Computed values

Calculations on Ti diffusion along the Σ3 (111)[1-10] symmetric tilt grain boundary in fcc Rh with DFT (PBEsol) (remark: the same calculation in r2SCAN missed its lab check) yield a segregation energy from its most stable site in bulk Rh (negative if bound) of -0.10 eV.